Crystal, Symmetry, System, Theory, Result
Co4FeNi8, #12, "(001) slab, 10.1 Å slab", LDA, calculated energy gap 0.0 eV
Mg4Sc4CoPd15Ga8, Imm2, -, r²SCAN, a-axis length 8.908 Å; b lattice parameter 8.911 Å; unit-cell parameter c 12.35 Å